DFT results

Formula  Symmetry  Method  Share of the conduction edge's spins on one axis in HSE06 [%]  Spin splitting at the conduction edge in HSE06 [meV]  Band gap with spin-orbit coupling in HSE06 [eV]  Spin splitting at the valence edge in HSE06 [meV]  Linear coefficient of the conduction edge's spin splitting in HSE06 [eV Å]  Overall share of the conduction edge's spins on one axis in HSE06 [%]
rhombohedral SnP<sub>2</sub>Se<sub>6</sub>  #146  HSE06 with spin-orbit coupling  43  0.000  1.17  31  0.24  43